Calculated properties

Q: What does HSE06 give for beta-GaO(OH) (Pmn21)?
A: The calculated direct gap Eg^dir is 5.30 eV and the calculated electronic band gap Eg with SOC included is 5.30 eV.
Measurements on GaO(OH) (α, orthorhombic, Pnma) find an optical gap of 5.27 eV (direct allowed, sol-gel film on quartz annealed at 300 C, UV-VIS absorption).

Q: What does HSE06 give for Ca₃LaP₃ (P2₁3)?
A: The calculated direct gap Eg^dir is 1.89 eV and the calculated electronic band gap Eg with SOC included is 1.86 eV.

Q: What does HSE06 give for CaB₂C₆ (Fmm2)?
A: The calculated direct gap Eg^dir is 1.04 eV, the calculated density is 2.17 g/cm³ and the energy above the lowest-energy combination of other phases is 42 meV atom⁻¹.

Q: What does HSE06 give for BaTeS₃ (Pnma)?
A: The calculated direct gap Eg^dir is 2.91 eV and the calculated electronic band gap Eg with SOC included is 2.64 eV.